Computed values

With PBEsol, we obtain for Nb substituting for Sn in ZrSnSe4 (space group I-4) (1 in 5) a substitution energy of -0.36 eV. With N12, we obtain for Ba-site La (site 2 of 2) in Ba2NiP (space group R3m, rhombohedral) (1/14 substitution) (remark: doubtful: it includes the strain energy of another functional's geometry) a substitution energy of -0.59 eV. Calculations on Hg-site Ag in Na2HgSnSe4 (space group I-4, tetragonal) (1/4 substitution) with TM (remark: doubtful: it includes the strain energy of another functional's geometry) yield a substitution energy of 0.56 eV. With r2SCAN+D4, we obtain for N-site S (site 3 of 3) in B3N2P (space group C222, orthorhombic) (1/8 substitution) a substitution energy of 3.72 eV.